## LiAg3Cu2P2S8 (C2, monoclinic)
sX-LDA results
remark: doubtful: it includes the strain energy of another functional's geometry
energy of mixing from Ag2CuPS4 and Li2CuPS4 in the Aem2 structure: -4.382 meV/atom

## Li3AgCu2P2S8 (C2, monoclinic)
SCAN results
remark: doubtful: it includes the strain energy of another functional's geometry
energy of mixing from Ag2CuPS4 and Li2CuPS4 in the Aem2 structure: 0.785 meV/atom